Q: What does r2SCAN+rVV10 give for a surface Al atom (bonded to 3 O, and to Cl of the adsorbate; 0.2 Å above the adsorbate-free surface's top heavy atom; one of 2 alike) beside intact adsorbed SiH2Cl2 on bare α-Al2O3 (0001) substrate (surface concentration Γ = 0.73 nm⁻²) (remark: at best metastable, as a reacted form is lower)?
A: The aluminum–oxygen bond length is 1.70 Å and the interatomic distance of the Al-Cl bond (substrate to adsorbate) is 2.57 Å.